compound; system; theory; remark; ²H C_Q [MHz]; EFG tensor asymmetry
a-In–Ga–Zn–O with cation ratio In:Ga:Zn = 5:1:6; "H atom (of a hydroxyl; nearest O at 0.970 and 2.22 Å; its O has Zn at 2.05 Å (which has 4 O), In at 2.37 Å (5 O), In at 2.41 Å (6 O)) at interstitial H (charge -1; as a hydroxyl; nearest metals Zn at 2.4 Å, Zn at 2.5 Å, In at 2.6 Å, In at 2.6 Å and In at 3.1 Å)"; DFT (r2SCAN); "such values missed their lab check, which had only other elements; a learned potential made the glass; it may ionize in a larger cell; metals trap two of the electrons, and in HSE06 such forms are almost never as stable as charge +1; includes a lasting rearrangement of the glass"; 0.291; 0.04
amorphous InGaZnO4 of low density (4.75 g/cm³); "H atom (neighbours In at 1.75 Å (which has 4 O), Zn at 1.76 Å (3 O); nearest O at 2.73 and 2.77 Å; H at 2.00 Å) at an O vacancy holding two H (charge 0; as two H on metals; the missing O was bonded to 1 In, 1 Ga and 1 Zn; nearest metals Ga at 2.0 Å, Zn at 2.2 Å, In at 2.2 Å, Ga at 3.0 Å and Zn at 3.7 Å)"; LAK on r2SCAN geometries; "such values missed their lab check, which had only other elements; a learned potential made the glass"; 0.066; 0.47
amorphous ternary oxide containing indium and gallium in a mole ratio of 2 to 1; "H atom (of a hydroxyl; nearest O at 0.967 and 2.19 Å; its O has Ga at 1.92 Å (which has 5 O), In at 2.11 Å (6 O)) at interstitial H (charge -1; as a hydroxyl; nearest metals Ga at 2.4 Å, In at 2.6 Å, In at 2.6 Å, Ga at 2.8 Å and In at 2.9 Å)"; HSE06 on r2SCAN geometries; "such values missed their lab check, which had only other elements; a learned potential made the glass; metals trap two of the electrons, and in HSE06 such forms are almost never as stable as charge +1"; 0.289; 0.04
a-In–Ga–Zn–O with cation ratio In:Ga:Zn = 3:1:1; "H atom (neighbours Zn at 1.68 Å (which has 3 O), In at 1.84 Å (5 O); nearest O at 2.73 and 2.78 Å) at an O vacancy holding two H (charge 0; as two H on metals; the missing O was bonded to 3 In; nearest metals In at 2.0 Å, In at 2.2 Å, In at 2.5 Å, Zn at 2.6 Å and In at 3.6 Å)"; LAK on r2SCAN geometries; "such values missed their lab check, which had only other elements; a learned potential made the glass"; 0.074; 0.18
am-In2O3; "H atom (of a hydroxyl; nearest O at 0.980 and 2.02 Å; its O has In at 2.22 Å (which has 4 O), In at 2.28 Å (5 O), In at 2.47 Å (6 O)) at an O vacancy holding two H (charge +2; as one H on metal and a hydroxyl; the missing O was bonded to 4 In; nearest metals In at 2.0 Å, In at 2.1 Å, In at 2.7 Å, In at 2.8 Å and In at 3.8 Å)"; LAK on r2SCAN geometries; "such values missed their lab check, which had only other elements; a learned potential made the glass"; 0.257; 0.06
amorphous In-Ga-Zn oxide (In:Ga:Zn = 10:1:1); "H atom (neighbours Zn at 1.82 Å (which has 5 O), In at 1.97 Å (5 O), In at 2.11 Å (6 O); nearest O at 2.44 and 2.49 Å) at interstitial H (charge -1; as H on metal; nearest metals Zn at 1.8 Å, In at 2.0 Å, In at 2.1 Å, Zn at 3.2 Å and In at 3.3 Å)"; HSE06 on r2SCAN geometries; "such values missed their lab check, which had only other elements; a learned potential made the glass; usually not the lowest form at this charge"; 0.042; 0.70
a-In–Ga–Zn–O with cation ratio In:Ga:Zn = 2:2:1; "H atom (neighbours Ga at 1.58 Å (which has 3 O); nearest O at 2.57 and 2.71 Å) at interstitial H (charge -1; as H on metal; nearest metals Ga at 1.6 Å, In at 2.5 Å, Zn at 3.3 Å, Zn at 3.3 Å and In at 3.3 Å)"; DFT (r2SCAN); "such values missed their lab check, which had only other elements; a learned potential made the glass; usually not the lowest form at this charge"; 0.077; 0.05
amorphous In-Ga-Zn oxide (In:Ga:Zn = 4:1:1); "H atom (neighbours In at 1.95 Å (which has 5 O), In at 1.96 Å (5 O); nearest O at 2.60 and 2.77 Å) at an O vacancy holding one H (charge +1; as H on metal; the missing O was bonded to 3 In and 1 Ga; nearest metals In at 2.2 Å, In at 2.3 Å, Zn at 2.8 Å, In at 2.8 Å and Ga at 3.3 Å)"; HSE06 on r2SCAN geometries; "such values missed their lab check, which had only other elements; a learned potential made the glass"; 0.034; 0.79
a-In–Ga–Zn–O with cation ratio In:Ga:Zn = 1:1:4; "H atom (neighbours Zn at 1.68 Å (which has 3 O), In at 1.83 Å (4 O); nearest O at 2.25 and 2.56 Å) at interstitial H (charge -1; as H on metal; nearest metals Zn at 1.7 Å, In at 1.8 Å, Zn at 2.6 Å, Ga at 3.2 Å and Zn at 3.2 Å)"; LAK on r2SCAN geometries; "such values missed their lab check, which had only other elements; a learned potential made the glass; usually not the lowest form at this charge"; -0.044; 0.82
amorphous ternary oxide containing indium and zinc in a mole ratio of 5 to 1; "H atom (neighbours In at 1.87 Å (which has 5 O), In at 1.92 Å (4 O); nearest O at 2.61 and 2.65 Å) at interstitial H (charge -1; as H on metal; nearest metals In at 1.9 Å, In at 1.9 Å, Zn at 2.8 Å, Zn at 2.9 Å and In at 3.1 Å)"; HSE06 on r2SCAN geometries; "such values missed their lab check, which had only other elements; a learned potential made the glass; usually not the lowest form at this charge; includes a lasting rearrangement of the glass"; 0.074; 0.03
amorphous In-Ga-Zn oxide (In:Ga:Zn = 3:1:2); "H atom (neighbours Zn at 1.77 Å (which has 4 O), In at 1.88 Å (5 O); nearest O at 2.40 and 2.66 Å) at interstitial H (charge -1; as H on metal; nearest metals Zn at 1.8 Å, In at 1.9 Å, Zn at 2.5 Å, In at 2.7 Å and Ga at 3.3 Å)"; HSE06 on r2SCAN geometries; "such values missed their lab check, which had only other elements; a learned potential made the glass; usually not the lowest form at this charge; includes a lasting rearrangement of the glass"; 0.060; 0.26
a-In–Ga–Zn–O with cation ratio In:Ga:Zn = 2:1:3; "H atom (neighbours In at 1.73 Å (which has 5 O); nearest O at 2.32 and 2.42 Å) at interstitial H (charge -1; as H on metal; nearest metals In at 1.7 Å, Ga at 2.6 Å, Zn at 2.7 Å, Ga at 2.8 Å and Zn at 3.1 Å)"; LAK on r2SCAN geometries; "such values missed their lab check, which had only other elements; a learned potential made the glass; usually not the lowest form at this charge; includes a lasting rearrangement of the glass"; 0.061; 0.11
a-In–Ga–Zn–O with cation ratio In:Ga:Zn = 1:3:6; "H atom (of a hydroxyl; nearest O at 0.994 and 1.78 Å; its O has Zn at 1.94 Å (which has 3 O), Zn at 2.01 Å (4 O), Zn at 2.15 Å (4 O)) at interstitial H (charge +1; as a hydroxyl; nearest metals Zn at 2.4 Å, Zn at 2.5 Å, Zn at 2.5 Å, Zn at 2.6 Å and Ga at 2.8 Å)"; DFT (r2SCAN); "such values missed their lab check, which had only other elements; a learned potential made the glass"; 0.210; 0.04
amorphous ternary oxide containing indium and gallium in a mole ratio of 1 to 1; "H atom (of a hydroxyl; nearest O at 0.971 and 2.31 Å; its O has Ga at 1.89 Å (which has 4 O), In at 2.28 Å (6 O)) at an O vacancy holding two H (charge +2; as one H on metal and a hydroxyl; the missing O was bonded to 1 In and 2 Ga; nearest metals Ga at 1.8 Å, Ga at 1.9 Å, In at 2.4 Å, Ga at 3.4 Å and In at 3.8 Å)"; HSE06 on r2SCAN geometries; "such values missed their lab check, which had only other elements; a learned potential made the glass"; 0.284; 0.05
amorphous ternary oxide containing indium and gallium in a mole ratio of 3 to 1; "H atom (of a hydroxyl; nearest O at 0.977 and 2.23 Å; its O has In at 2.20 Å (which has 6 O), In at 2.27 Å (6 O), In at 2.37 Å (5 O)) at interstitial H (charge +1; as a hydroxyl; nearest metals In at 2.5 Å, In at 2.7 Å, In at 2.7 Å, In at 2.9 Å and In at 3.2 Å)"; LAK on r2SCAN geometries; "such values missed their lab check, which had only other elements; a learned potential made the glass"; 0.262; 0.05
amorphous In-Zn oxide (In:Zn = 1:1); "H atom (of a hydroxyl; nearest O at 0.976 and 2.04 Å; its O has In at 2.15 Å (which has 6 O), In at 2.23 Å (5 O), In at 2.43 Å (5 O)) at interstitial H (charge -1; as a hydroxyl; nearest metals In at 2.6 Å, In at 2.6 Å, Zn at 2.7 Å, In at 2.7 Å and Zn at 2.7 Å)"; LAK on r2SCAN geometries; "such values missed their lab check, which had only other elements; a learned potential made the glass; the structure isn't a minimum in HSE06; it may ionize in a larger cell; metals trap two of the electrons, and in HSE06 such forms are almost never as stable as charge +1; includes a lasting rearrangement of the glass"; 0.265; 0.04
a-In–Ga–Zn–O with cation ratio In:Ga:Zn = 2:1:1; "H atom (of a hydroxyl; nearest O at 0.979 and 1.69 Å; its O has Zn at 1.91 Å (which has 4 O), Zn at 2.00 Å (3 O)) at interstitial H (charge -1; as a hydroxyl; nearest metals Zn at 2.5 Å, Zn at 2.6 Å, In at 2.6 Å, In at 2.8 Å and Ga at 2.8 Å)"; DFT (r2SCAN); "such values missed their lab check, which had only other elements; a learned potential made the glass; metals trap two of the electrons, and in HSE06 such forms are almost never as stable as charge +1; includes a lasting rearrangement of the glass"; 0.238; 0.08
a-In–Ga–Zn–O with cation ratio In:Ga:Zn = 1:4:1; "H atom (neighbours Zn at 1.58 Å (which has 4 O), Ga at 1.79 Å (4 O); nearest O at 2.38 and 2.43 Å) at interstitial H (charge -1; as H on metal; nearest metals Zn at 1.6 Å, Ga at 1.8 Å, Ga at 2.7 Å, Ga at 3.4 Å and Ga at 3.4 Å)"; HSE06 on r2SCAN geometries; "such values missed their lab check, which had only other elements; a learned potential made the glass; usually not the lowest form at this charge"; 0.070; 0.37
a-In–Ga–Zn–O with cation ratio In:Ga:Zn = 1:3:2; "H atom (neighbours Zn at 1.67 Å (which has 4 O), In at 1.82 Å (5 O); nearest O at 2.52 and 2.52 Å) at an O vacancy holding one H (charge -1; as H on metal; the missing O was bonded to 1 In and 2 Ga; nearest metals Ga at 1.5 Å, Ga at 1.7 Å, In at 2.7 Å, Zn at 3.1 Å and In at 3.5 Å)"; LAK on r2SCAN geometries; "such values missed their lab check, which had only other elements; a learned potential made the glass; metals trap two of the electrons, and in HSE06 such forms are almost never as stable as charge +1"; 0.058; 0.65
amorphous ternary oxide containing indium and zinc in a mole ratio of 1 to 2; "H atom (neighbours Zn at 1.75 Å (which has 3 O), Zn at 2.06 Å (4 O), In at 2.13 Å (5 O); nearest O at 2.77 and 2.78 Å) at an O vacancy holding one H (charge +1; as H on metal; the missing O was bonded to 2 In and 2 Zn; nearest metals Zn at 2.0 Å, Zn at 2.1 Å, In at 2.1 Å, In at 2.4 Å and Zn at 3.4 Å)"; LAK on r2SCAN geometries; "such values missed their lab check, which had only other elements; a learned potential made the glass; the sign means little, as η is near 1"; -0.029; 0.90
amorphous Ga-Zn oxide (Ga:Zn = 2:1); "H atom (neighbours Zn at 1.72 Å (which has 3 O), Zn at 1.81 Å (4 O), Zn at 1.92 Å (4 O); nearest O at 2.60 and 2.65 Å) at interstitial H (charge -1; as H on metal; nearest metals Zn at 1.7 Å, Zn at 1.8 Å, Zn at 1.9 Å, Ga at 3.1 Å and Ga at 3.5 Å)"; LAK on r2SCAN geometries; "such values missed their lab check, which had only other elements; a learned potential made the glass; usually not the lowest form at this charge; includes a lasting rearrangement of the glass"; 0.048; 0.60
a-In–Ga–Zn–O with cation ratio In:Ga:Zn = 4:2:3; "H atom (of a hydroxyl; nearest O at 0.979 and 2.06 Å; its O has Zn at 2.03 Å (which has 4 O), Zn at 2.05 Å (5 O), In at 2.26 Å (5 O)) at interstitial H (charge +1; as a hydroxyl; nearest metals Zn at 2.3 Å, Zn at 2.4 Å, Zn at 2.4 Å, In at 2.5 Å and Ga at 3.0 Å)"; LAK on r2SCAN geometries; "such values missed their lab check, which had only other elements; a learned potential made the glass"; 0.251; 0.02
a-In–Ga–Zn–O with cation ratio In:Ga:Zn = 2:1:2; "H atom (neighbours Zn at 1.64 Å (which has 3 O), In at 2.05 Å (4 O); nearest O at 2.51 and 2.68 Å) at interstitial H (charge -1; as H on metal; nearest metals Zn at 1.6 Å, In at 2.0 Å, Zn at 2.8 Å, Zn at 3.5 Å and Zn at 3.6 Å)"; HSE06 on r2SCAN geometries; "such values missed their lab check, which had only other elements; a learned potential made the glass; usually not the lowest form at this charge"; 0.045; 0.68
amorphous ternary oxide containing indium and zinc in a mole ratio of 1 to 3; "H atom (neighbours Zn at 1.63 Å (which has 4 O), Zn at 1.80 Å (3 O), Zn at 1.83 Å (4 O); nearest O at 2.44 and 2.47 Å) at interstitial H (charge -1; as H on metal; nearest metals Zn at 1.6 Å, Zn at 1.8 Å, Zn at 1.8 Å, Zn at 2.5 Å and Zn at 3.3 Å)"; LAK on r2SCAN geometries; "such values missed their lab check, which had only other elements; a learned potential made the glass; usually not the lowest form at this charge"; -0.049; 0.35